First-principles data

transition-state theory on optB88-vdW//r2SCAN+rVV10 predicts that the reaction TiI4 → TiI3* + I* at a full inhibitor layer of aniline (bound by aniline → C6H6N* + ½ H2; 1.9 per nm²) on clean Ru(0001) surface (1.57 nm² cell, gas at 10 Pa) (remark: not checked against measurements; from a constrained structure, not a true saddle; other bonds change too; the inhibitors move aside, over an unknown barrier; with estimated vibrations) has a lg(r_net / s⁻¹) per site, competing pathways excluded, T = 250 °C of 4.0, a lg(r_net / s⁻¹) per site, competing pathways excluded, T = 400 °C of 3.9 and a lg(r_net / s⁻¹) per site, competing pathways excluded, T = 550 °C of 3.9.
transition-state theory on optB88-vdW//r2SCAN+rVV10 predicts that the reaction Mo(CO)6 → Mo(CO)5* + CO at a full inhibitor layer of octylphosphonic acid (bound by OctPO3H2 + NH2* → PC8H18O3* + NH3; 4.3 per nm²) on NH₂/NH-terminated amorphous Si₃N₄ (4.3 NH₂/nm², 4.3 NH/nm²) (1.16 nm² cell, gas at 10 Pa) (remark: not checked against measurements; from a constrained structure, not a true saddle; its edge-sharing tetrahedra may be unusually reactive; one patch of a glass that a learned potential made; other bonds change too; the final products' energy is unknown; the slab has a lower form; with estimated vibrations) has a lg(r_net / s⁻¹) per site, competing pathways excluded, T = 150 °C of -99.6, a lg(r_net / s⁻¹) per site, competing pathways excluded, T = 250 °C of -80.6 and a lg(r_net / s⁻¹) per site, competing pathways excluded, T = 350 °C of -67.7.
transition-state theory on r2SCAN+rVV10 predicts that the reaction GeCl4 → GeCl3* + Cl* (opening one of the surface's Si-Si bonds) on Si(110) surface with each topmost Si atom capped by one hydrogen atom (1.25 nm² cell, gas at 10 Pa) (remark: this method missed its lab check on sticking probabilities; a lower path may exist; a structure isn't fully relaxed; with estimated vibrations) has a lg(r_net / s⁻¹) per site, competing pathways excluded, T = 150 °C of -33.0, a lg(r_net / s⁻¹) per site, competing pathways excluded, T = 250 °C of -26.6, a lg(r_net / s⁻¹) per site, competing pathways excluded, T = 350 °C of -22.3 and a lg(r_net / s⁻¹) per site, competing pathways excluded, T = 450 °C of -19.1.
transition-state theory on ωB97M-V//r2SCAN+rVV10 gives the reaction O-H* + GaCl3 → O-GaCl2* + HCl at a full inhibitor layer of (dimethylamino)trimethylsilane (bound by SiMe3(NMe2) + H* → SiC3H9* + C2H7N; 2.5 per nm²) on amorphous HfO2 with 6.7 OH per nm² (1.19 nm² cell, gas at 10 Pa) (remark: not checked against measurements; from a constrained structure, not a true saddle; one patch of a glass that a learned potential made; the top may be a constrained point on the way into the layer; with estimated vibrations) a lg(r_net / s⁻¹) per site, competing pathways excluded, T = 150 °C of -6.3, a lg(r_net / s⁻¹) per site, competing pathways excluded, T = 250 °C of -2.6 and a lg(r_net / s⁻¹) per site, competing pathways excluded, T = 350 °C of -0.1.